DFT results

Crystal & Space group & System & Theory & Remark & Result \\
\hline
α-cristobalite SiO$_{2}$(101) surface with 4.9 single silanol groups per nm² & - & O atom (in F4HO2W; bonded to H and O; donating an H bond to O) of the adsorbed product of the step O-WF5* + H2O2 → O-WF4(OOH)* + HF (earlier: WF6 binds at O-H and loses F as HF), 0.61 nm⁻² coverage & r2SCAN ΔSCF on r2SCAN+rVV10 geometries & its lab check passed, but had no case like this; the product may have lower forms & initial-state contribution to the O 1s core-level shift relative to the substrate peak 1.94 eV \\
fluorinated monoclinic HfO2(-111), with 18.3 F per nm², then modified (O replaced by 2 F: 2.3 per nm²) & - & recoil ejection of HfF4 from the surface, kick along the outward normal to the group HfF4 as a whole with ligands that it shared with its neighbours, which has 3 Hf-F and 2 F-Hf bonds to the surface and whose Hf lies 1.52 Å below the highest atom, 1.31 nm² cell at 0 K, one trajectory after a recoil of 10.42 eV & r2SCAN molecular dynamics & may be off, as the trajectory didn't conserve energy well & force on HfF$_{4}$ at 20.04 fs (positive back toward the surface) 4.76 eV/Å; force on HfF$_{4}$ at 41.04 fs (positive back toward the surface) 4.80 eV/Å; force on HfF$_{4}$ at 65.04 fs (positive back toward the surface) 3.76 eV/Å; force on HfF$_{4}$ at 98.04 fs (positive back toward the surface) 3.28 eV/Å; force on HfF$_{4}$ at 142.74 fs (positive back toward the surface) 4.78 eV/Å; force on HfF$_{4}$ at 211.75 fs (positive back toward the surface) 2.91 eV/Å \\
Al7BN8 & Cm & Pt on Al's site, an ordered alloy, on the 4b site with 4 N neighbours at a mean 1.90 Å & HSE06 & - & r$_{min}$(Pt–N), charge state q = +3 2.04 angstrom; off-center distance of the Pt dopant, charge state +3 0.36 angstrom; r$_{min}$(Pt–N), charge state q = +1 2.06 angstrom; off-center distance of the Pt dopant, charge state +1 0.48 angstrom; r$_{min}$(Pt–N), charge state q = 0 2.07 angstrom; off-center distance of the Pt dopant, charge state 0 0.53 angstrom \\
metal-ferroelectric-metal stack of (001)-oriented P4mm PbTiO$_{3}$ and Cr(001) electrodes at zero bias & - & 16 cation planes thick, ending in TiO2 below and PbO above, bcc Cr strained to fit the film, abrupt single-domain model, polarized toward the top interface & RPBE on r2SCAN+rVV10 geometries & not checked against measurements; carriers spilled into the film in r2SCAN+rVV10, so barriers and fields reflect a pinned band edge, not the interface & E$_{⊥}$ in the film (normal to the film plane, negative if opposing P) -1.4 MV/cm \\
attack of HF$_{2}$⁻ on Si(OH)$_{3}$-OSi(CH$_{3}$)$_{3}$ (a cluster representing a silylated oxide or low-κ dielectric film) that breaks the Si–O bond in water & - & associative pathway, 3 additional explicit waters, etchant concentration 1 mol/L & r2SCAN-D4/SMD//B3LYP-D4 & this method missed its lab check & ΔG of the reactant complex vs. separated reactants (25 °C) -0.2 kJ mol⁻¹; relative Gibbs energy of TS1 (Si-F bond forming and H transfer, 25 °C, separated reactants taken as zero) 86.3 kJ mol⁻¹; Gibbs free energy change for forming the intermediate adduct from the separated reactants at 25 °C 37.8 kJ mol⁻¹; Gibbs energy ΔG of the post-reactive complex relative to the reactants at infinite separation (25 °C) -2.4 kJ mol⁻¹ \\
bare GaN(10-10) & - & ordered monolayer of the carboxylic acid C13H23F3O2 (R-COOH → RCOO* + H*, R = 12,12,12-trifluorododecyl, H* on a surface anion), 3.04 molecules per nm², 1 per cell & rev-vdW-DF2 & this kind of calculation missed its lab check & film thickness from the topmost atom of the uncoated substrate to the topmost atom of the monolayer, ignoring hydrogen 12.0 angstrom \\
bare (111)-oriented aluminum surface & - & C atom (in C12H10Co2O6; bonded to C, O and Co, and to Al of the surface; one of 2 alike) of reacted dicobalt hexacarbonyl tert-butylacetylene (rearranged), 0.91 nm⁻² coverage & r2SCAN ΔSCF on r2SCAN+rVV10 geometries & its lab check passed, but had no case like this; other products may be lower & C 1s core-level binding energy (CLBE, Fermi-level reference, aligned to one measured peak) 284.96 eV \\
surface reaction SiH$_{4}$* → SiH$_{3}$* + H* on nickel-terminated δ-Ni$_{2}$Si(100) (axes b < a < c) precovered with 5.7 chlorine atoms/nm² & - & 1.05 nm² surface supercell & optB88-vdW//rev-vdW-DF2 & not checked against measurements & ΔE of reaction with adsorbates at infinite separation -0.12 eV \\
amorphous SrTiO3 & - & reaction Sr-O + H2 → Sr-H + H-O of one molecule with one Sr-O bond, at one 2.47 Å bond picked for a low product, with the attacked Sr bonded to 8 O, and the leaving O to 1 Ti and 2 Sr at angles of 102° and 117° to the bond & r2SCAN+rVV10 & a learned potential made the glass; other bonds change too & ZPE correction to the energy of the reactant complex (relative to the isolated molecule and pristine glass) 0.18 eV \\
mono-H-terminated Ge(111), one H per top-layer Ge & - & etch step (*Ge)2GeF2 + F(g) → (*Ge)GeF3 + *Ge• (F• breaking the Ge-Ge back bond; once the site has reacted with 1 HF), surface unit cell of 1.25 nm² & RPBE//r2SCAN+rVV10 & not checked against measurements & E$_{rxn}$ at the lowest-energy site found, separated reactants → product -3.26 eV \\
transition state for diffusion of H into the TiN(100) surface & - & the weakest-bound atom of a 9.8 H atoms/nm² adlayer (7 per cell), others kept on the surface, between its most stable site within 2.15 Å below the surface and that 2.15–4.3 Å deep & rev-vdW-DF2 & - & lower of the two H vibrational frequencies perpendicular to the path (host atoms fixed) 1356 cm⁻¹; higher of the two H vibrational frequencies perpendicular to the path (host atoms fixed) 1419 cm⁻¹ \\
a-Ga-Zn-O (cation ratio Ga:Zn = 2:1) & - & O atom (bonded to 2 Ga and 1 Zn; 2.77 Å from the defect) at an O vacancy (charge 0; the missing O was bonded to 2 Ga and 2 Zn; nearest metals Ga at 1.6 Å, Ga at 1.8 Å, Zn at 2.5 Å, Zn at 2.6 Å and Zn at 2.8 Å) & LAK on r2SCAN geometries & such values missed their lab check; a learned potential made the glass & ¹⁷O NMR quadrupolar coupling parameter C_Q -3.64 MHz \\